Calculated properties

| Formula | Symmetry | Case | Functional | Remark | Result |
|---|---|---|---|---|---|
| Si-terminated MnP-type RhSi(011) with one Si atom replaced by Br at a depth of 4.2 Å | - | cell edges b₀ < a₀ < c₀ | r2SCAN+rVV10 on rescaled rev-vdW-DF2 geometries | the same calculation in rev-vdW-DF2 missed its lab check on pure metals; a whole plane shifted sideways, so it may depend on the slab's size | substitutional formation energy E_f (μ_Br from gaseous HBr minus 1/2 H₂, μ_Si from bulk solid Si) 3.44 eV |
| HF on the bare (110) surface of rutile GeO₂ | - | coverage 0.93 per nm², reacted: split into F (on Ge) and H (on O), 1 F-H bond opened | r2SCAN+rVV10 | - | ΔEc,nl on adsorption (nonlocal dispersion term) -0.13 eV |
| amorphous InGaZnO4 | - | In atom (bonded to 6 O; 3.59 Å from the defect) at an O vacancy (charge +2; the missing O was bonded to 1 In, 1 Ga and 2 Zn; nearest metals Zn at 2.2 Å, Zn at 2.4 Å, In at 2.4 Å, Ga at 3.0 Å and In at 3.6 Å) | HSE06 on r2SCAN geometries | such values missed their lab check, which had only other elements; a learned potential made the glass; includes a lasting rearrangement of the glass | ¹¹⁵In quadrupolar coupling constant C_Q -250 MHz |
| OH/H-terminated Si(100)-(2×1) (one of each per dimer, all OH on the same side of the dimer row) | - | reaction O-H* + SiH3(NiPr2) → O-SiH3* + HNiPr2 (first ligand exchange), lateral cell size 1.18 nm² | HSE06-D3(BJ)//r2SCAN+rVV10 | its k-points omit Γ, so the gap may be too wide | slab ε_LUMO referenced to the vacuum level (after the step, any evolved gas removed) -3.30 eV |
| orthorhombic CaPtSi | #62 | r2SCAN-relaxed structure, b < a < c | r2SCAN+SOC | - | average Fermi velocity 5.36 ×10⁵ m/s |
| ZrO₂ (polar orthorhombic, Pca2_1) co-doped with Ga on 3.12% and Sc on 3.12% of cation sites, with charge-compensating vacancies on 1.56% of the O sublattice | - | unstressed, one Zr₃₀GaScO₆₃ SQS, uniform polarization inversion, SA-type oxygen displacement across the cation planes, Pbcm structure on the path | r2SCAN+rVV10 | not checked against measurements | energy barrier for polarization reversal 119.6 meV per formula unit; reaction energy of polarization switching, E_final − E_initial, without dopant rearrangement 2.3 meV per formula unit; Ps along c (ΔP/2) 68.0 μC/cm² |
| hexagonal gallium(III) nitride | - | Mo_Ga defect, within the relaxation time approximation at 300 K, 1 × 10^20 defects per cm^3, each with charge +1 and 2 unpaired electrons, no scattering by free carriers | HSE06 (partly with r2SCAN force constants) + T-matrix and Boltzmann transport | the same calculation in r2SCAN missed its lab check on dopants that give free carriers; the defect's scattering is probably a little low; leaves out scattering by the defect's spin or reorientation; from a small supercell, whose images affect the defect strongly | phonon frequency at 50% thermal conductivity accumulation 2.3 THz; phonon mean free path Λ corresponding to a normalized cumulative thermal conductivity of 50% 650 nm |
| Si₂ on the Si-terminated (110) surface of Mo₃Si | - | - | RPBE//rev-vdW-DF2 | the same calculation in rev-vdW-DF2 missed its lab check | ΔEf [SiH₄(g)/H₂(g) reference] -0.64 eV |
| a-Si₃N₄ with 4.3 NH₂/nm² and 4.3 NH/nm² | - | reaction [C2H3O2]* + Mo(NtBu)2(NMe2)2 → NMe2* + [C2H3O2]Mo(NtBu)2(NMe2) (Mo(NtBu)2(NMe2)2 = bis(tert-butylimido)bis(dimethylamido)molybdenum) at a full inhibitor layer of acetic acid (bound by AcOH + NH2* → C2H3O2* + NH3; 4.3 per nm²), less one molecule per cell,, in-plane cell area 1.16 nm², pressure of the gas 10 Pa | transition-state theory on HSE06-D3(BJ)//r2SCAN+rVV10 | not checked against measurements; an unconfirmed saddle; its edge-sharing tetrahedra may be unusually reactive; one patch of a glass that a learned potential made; the slab has a lower form; with estimated vibrations | log10 of the rate constant from the adsorbed state in s⁻¹ at 250 °C -14.8 |
| the reaction HI* + O* → OH* + I* on Co/Si-terminated CoSi(100) | - | - | harmonic transition-state theory on r2SCAN+rVV10//rev-vdW-DF2 | the same calculation in rev-vdW-DF2 missed its lab check on barriers; the energy of spin polarization is rev-vdW-DF2's; the slab's lower magnetic state isn't used | common logarithm of the rate constant of the forward reaction in s⁻¹ per site, at 200 °C and unit coverages 9.9; common logarithm of the rate constant of the forward reaction in s⁻¹ per site, at 300 °C and unit coverages 10.4; common logarithm of the rate constant of the forward reaction in s⁻¹ per site, at 400 °C and unit coverages 10.7; 300 °C reverse rate constant per site at unit coverages, log10(k/s⁻¹) -0.4 |
| single oxygen vacancy near the interface between (100)-oriented orthorhombic Hf₀.₅Zr₀.₅O₂ and the amorphous Al₂O₃ beneath it | - | interface 1, depth 0.0 Å into a-Al₂O₃, CN(Al) = 2, CN(Hf) = 1, CN(Zr) = 1 | DFT-r2SCAN | one site in one model; a lower structure may be missing; the same calculation in HSE06 missed its lab check | effective correlation energy U_eff at charge state +1 0.33 eV |
| single Cr atom on freestanding pristine monolayer 1T-HfSe₂ | - | saddle-point geometry for through-sheet diffusion | r2SCAN+rVV10 | - | out-of-plane distance from the center plane of the sheet 0.20 Å; Bader partial charge of chromium 0.73 e; minimum Cr–Se separation 2.42 Å; minimum Cr–Hf separation 2.59 Å; distortion energy of the sheet 2.84 eV |
| OH-terminated wz-CoO(0001), 5.7 bridge-bonded OH per nm², a model for cobalt's native oxide | - | reaction O-H* + Hf(OiPr)4 → O-Hf(OiPr)3* + iPrOH (Hf(OiPr)4 = tetraisopropoxohafnium), in-plane cell area 1.40 nm², pressure of the gas 10 Pa | transition-state theory on optB88-vdW//r2SCAN+rVV10 | r2SCAN+rVV10 missed its lab check on sticking probabilities; includes a rearrangement of the surface; this method nearly closes the oxide's gap | Arrhenius parameter Ea for the rate constant from the adsorbed state at 250 °C 0.38 eV; log10 of the rate constant from the adsorbed state in s⁻¹ at 250 °C 9.5 |
| wurtzite ZnO | P63mc | V on Zn's site, charge +3, no free-carrier scattering, 1e20 defects/cm³ | r2SCAN + T-matrix and Boltzmann transport | this method missed its lab check on dopants that give free carriers; the defect's scattering is probably a little low | ⟨τph-def⁻¹⟩ at 1.5 THz (IFC perturbation only) 4.9 ns⁻¹; ⟨τph-def⁻¹⟩ at 2 THz (IFC perturbation only) 23 ns⁻¹; ⟨τph-def⁻¹⟩ at 3 THz (IFC perturbation only) 130 ns⁻¹; ⟨τph-def⁻¹⟩ at 4 THz (IFC perturbation only) 110 ns⁻¹ |
| F⁻ formation from gaseous HfF₃(NH₃) by electron-induced ion-pair dissociation, leaving HfF₂(NH₃)⁺ | - | - | CCSD(T)//ωB97X-D3(BJ) | not checked against measurements | thermochemical threshold Eth(0 K) 9.36 eV |
| Pt4 cluster adsorbed on monolayer WSe₂ | - | lowest-energy flat-lying configuration | r2SCAN+rVV10 | - | minimum Pt–Pt distance within the cluster 2.55 Å; minimum distance to surface Se atoms 2.34 Å; net Bader charge of the cluster -0.33 e; net spin magnetisation of the cluster by Hirshfeld partitioning 1.6 Bohr magnetons; cluster–substrate binding energy excluding the relaxation of the detached cluster (positive = bound) 2.99 eV |